Simulation summary

Formula, Space group, Method, DOS near EF (about ±0.2 eV) [states/eV per atom], Mean Fermi speed [10⁵ m/s]
cubic Pd3In, Pm-3m, r2SCAN, 0.731, 3.844